crystal; system; method; remark; result
wurtzite gallium nitride; Si_Ga-H_i, global-minimum configuration found for each charge state; DD-r2SCAN; "the pair may not be bound; not checked against measurements"; "relaxation volume (charge +2, Fermi level at the valence band top) 2.6 Å³; relaxation volume (charge +2, Fermi level at the conduction band bottom) 14.7 Å³; slope of the formation energy with tensile biaxial strain in the (001) plane (charge +2, Fermi level at the valence band top) -69 meV/%; slope of the formation energy with tensile strain under uniaxial stress along [100] (charge +2, Fermi level at the valence band top, minimum over orientations) -26 meV/%; slope of the formation energy with tensile strain under uniaxial stress along [100] (charge +2, Fermi level at the valence band top, maximum over orientations) -19 meV/%"
dissociative electron attachment to gas-phase MoF5(NCO) yielding MoF4(NCO)⁻ + F; -; r2SCAN-D4//ωB97X-D3(BJ); not checked against measurements; thermochemical threshold energy at 0 K 0.87 eV
gas-phase reaction W(OEt)5 → WH(OEt)4 + MeCHO; -; ωB97M(2)//PBE0-D3(BJ); not checked against measurements; reaction enthalpy at 298 K 181.1 kJ/mol
surface reaction Al(CH3)3(ads) + TiBr4(ads) → Al(CH3)3Br(ads) + TiBr3(ads) on Al-terminated Al3Ti(110); -; rev-vdW-DF2; "this method puts whole depositions too far uphill; the program warned about an electronic state"; reaction energy (each species adsorbed separately) 0.50 eV